DFT results

Mg3Ag4Zn2 in C2/m was studied in DFT (r2SCAN), where its plasma frequency equals 7.82 eV, its rms Fermi velocity equals 12.7 ×10⁵ m/s, its resistivity times mean free path equals 10.6 ×10⁻¹⁶ Ω m², its lowest plasma frequency equals 7.07 eV, its highest plasma frequency equals 8.17 eV and its resistivity times mean free path along best axis equals 9.88 ×10⁻¹⁶ Ω m².
Within DFT (r2SCAN), tetragonal MgIr₄B₄ in P4₂/n is found to have a plasma frequency of 3.01 eV, a rms Fermi velocity of 3.01 ×10⁵ m/s, a resistivity times mean free path of 18.0 ×10⁻¹⁶ Ω m², a lowest plasma frequency of 2.06 eV, a highest plasma frequency of 4.32 eV and a resistivity times mean free path along best axis of 8.90 ×10⁻¹⁶ Ω m².
Within DFT (r2SCAN), orthorhombic NiP₂ (nickel diphosphide) in Pnnm is found to have a plasma frequency of 2.62 eV, a rms Fermi velocity of 4.29 ×10⁵ m/s, a resistivity times mean free path of 35.7 ×10⁻¹⁶ Ω m², a lowest plasma frequency of 2.36 eV, a highest plasma frequency of 2.83 eV and a resistivity times mean free path along best axis of 33.4 ×10⁻¹⁶ Ω m².
WMo4 in I4/m was studied in DFT (r2SCAN), where its plasma frequency equals 7.74 eV, its rms Fermi velocity equals 8.35 ×10⁵ m/s, its resistivity times mean free path equals 7.24 ×10⁻¹⁶ Ω m², its lowest plasma frequency equals 7.73 eV, its highest plasma frequency equals 7.75 eV and its resistivity times mean free path along best axis equals 7.18 ×10⁻¹⁶ Ω m².
Pb6S5 in C2/m was studied in r2SCAN+rVV10, where its plasma frequency equals 0.95 eV, its rms Fermi velocity equals 4.41 ×10⁵ m/s, its resistivity times mean free path equals 261 ×10⁻¹⁶ Ω m², its lowest plasma frequency equals 0.79 eV, its highest plasma frequency equals 1.10 eV and its resistivity times mean free path along best axis equals 215 ×10⁻¹⁶ Ω m².
VRuAs in Pnma was studied in DFT (r2SCAN), where its plasma frequency equals 0.79 eV, its rms Fermi velocity equals 1.64 ×10⁵ m/s, its resistivity times mean free path equals 137 ×10⁻¹⁶ Ω m², its lowest plasma frequency equals 0.74 eV, its highest plasma frequency equals 0.85 eV and its resistivity times mean free path along best axis equals 120 ×10⁻¹⁶ Ω m².
Within DFT (r2SCAN), tetragonal Ni₉Ge₄B₂ in I4̄2m is found to have a plasma frequency of 2.91 eV, a rms Fermi velocity of 3.02 ×10⁵ m/s, a resistivity times mean free path of 19.0 ×10⁻¹⁶ Ω m², a lowest plasma frequency of 2.15 eV, a highest plasma frequency of 4.01 eV and a resistivity times mean free path along best axis of 10.7 ×10⁻¹⁶ Ω m².
hexagonal Y₂PtSi₃ in P6/mmm was studied in DFT (r2SCAN), where its plasma frequency equals 3.40 eV, its rms Fermi velocity equals 4.91 ×10⁵ m/s, its resistivity times mean free path equals 21.8 ×10⁻¹⁶ Ω m², its lowest plasma frequency equals 3.27 eV, its highest plasma frequency equals 3.65 eV and its resistivity times mean free path along best axis equals 18.8 ×10⁻¹⁶ Ω m².
Within DFT (r2SCAN), monoclinic Pd₂Pt₃Sb₂ in C2/m is found to have a plasma frequency of 4.23 eV, a rms Fermi velocity of 5.55 ×10⁵ m/s, a resistivity times mean free path of 16.1 ×10⁻¹⁶ Ω m², a lowest plasma frequency of 3.54 eV, a highest plasma frequency of 4.83 eV and a resistivity times mean free path along best axis of 12.6 ×10⁻¹⁶ Ω m².
Within DFT (r2SCAN), cubic MnNiAs in F4̄3m is found to have a plasma frequency of 4.95 eV, a rms Fermi velocity of 6.88 ×10⁵ m/s, a resistivity times mean free path of 14.4 ×10⁻¹⁶ Ω m² and a spin polarisation of current of 97 %.
monoclinic Co₃PtSe₈ in C2/m was studied in r2SCAN+rVV10, where its plasma frequency equals 3.74 eV, its rms Fermi velocity equals 4.44 ×10⁵ m/s, its resistivity times mean free path equals 16.8 ×10⁻¹⁶ Ω m², its lowest plasma frequency equals 2.90 eV, its highest plasma frequency equals 4.15 eV and its resistivity times mean free path along best axis equals 14.0 ×10⁻¹⁶ Ω m².
rhombohedral Mg₂Ni₃In₂ in R3̄m was studied in DFT (r2SCAN), where its plasma frequency equals 4.80 eV, its rms Fermi velocity equals 6.30 ×10⁵ m/s, its resistivity times mean free path equals 13.9 ×10⁻¹⁶ Ω m², its lowest plasma frequency equals 4.12 eV, its highest plasma frequency equals 5.11 eV and its resistivity times mean free path along best axis equals 12.6 ×10⁻¹⁶ Ω m².